Simulation summary

Calculations on the reaction Ru(Me-amd)2(CO)2* → Ru(CH3NC(CH3)NCH2)(Me-amd)(CO)2* + H* on Ru(0001) precovered with 5.0 H per nm² (1.59 nm² cell, Me-amd: N,N'-dimethylacetamidinate) with rev-vdW-DF2 (remark: this method missed its lab check on clean surfaces' barriers; the search may have missed a lower arrangement of the layer; the clean surface was searched harder than the layer) yield a transition-state energy relative to that on the clean surface, both referenced to the gas phase of 0.21 eV.

Calculations on the reaction RhCl(PF3)2* + H* → Rh(PF3)2* + HCl* on Rh(211) precovered with 11.2 H per nm² (1.78 nm² cell) with rev-vdW-DF2 (remark: this method missed its lab check on clean surfaces' barriers; the clean surface was searched harder than the layer; only an estimate, as no saddle converged; a reactant or product has no intact minimum; the clean surface's value is doubtful) yield a transition-state energy relative to that on the clean surface, both referenced to the gas phase of 1.01 eV.